one-shot HSE06 on r²SCAN+rVV10 orbitals and geometries predicts that a freestanding (101)-oriented tetragonal ZrO₂ (P42/nmc) thin film with a thickness of 6 cation layers (indexed on a 3.6 × 3.6 × 5.2 Å cell, bare, doped with 1 Al for Zr and 1 interstitial H per 45 Å² cell, dopants in the middle layers) (remark: not checked against measurements; the doped film is only metastable) has an E_sol (from α-Al2O3 and H₂O, releasing m-ZrO₂) of 1.372 eV per Al. PBEsol on r²SCAN+rVV10 geometries predicts that a polar o-phase (Pca21) HfO₂ (001) film with 6 layers of metal ions and vacuum on both sides (polar axis c, 1×2 cell, with 2 × (OH⁻ added on the positive face and H⁺ added on the negative face), doped with 1 Al for Hf and 1 F for O per 52 Å² cell, dopants in the middle layers) (remark: not checked against measurements) has a solution energy (taking up corundum and HF and giving off monoclinic HfO2 and H2O) of 0.042 eV per Al.